Simulation summary

Within LDA, the (001) surface of Al (P4132) (5.2 Å film) (remark: doubtful: it includes the strain energy of another functional's geometry) is found to have a surface formation energy of 1.03 J m⁻². As measured, Al (Fm-3m) has a mean surface energy of 0.98 J/m² (solid-vapor surface).